Calculated properties

compound	symmetry	system	theory	remark	result
Ti6O	P-31c	+2% biaxial strain in the (0001) plane	HSE06	-	density of states within about 0.4 eV of the Fermi level 0.455 states/eV per atom
orthorhombic CdSnMg2O4	Pmm2	-	PBEsol	doubtful: the gap is so narrow that the bands may be crossed or inverted	calculated smallest direct gap 1.363 eV